DFT results

Q: What does r²SCAN give for Ag$_2$AlGaO$_4$ (space group P2$_1$/m)?
A: The E$_{form}$ is -1.8 eV atom⁻¹.